Simulation summary

Calculations on Ti5AgSn3 (space group No. 193) with r2SCAN+rVV10 yield a shear modulus of 68 GPa and a Young's modulus of 171 GPa.

With r2SCAN, we obtain for Zr3BSe3 (space group No. 11) a shear modulus of 56 GPa and a Young's modulus of 135 GPa.

Calculations on Ca2Cd2Bi3 (space group C2/m) with r2SCAN+rVV10 yield a shear modulus of 18 GPa and a Young's modulus of 46 GPa.

With r2SCAN, we obtain for La5Cu2 (space group C2/c) a shear modulus of 11 GPa and a Young's modulus of 29 GPa.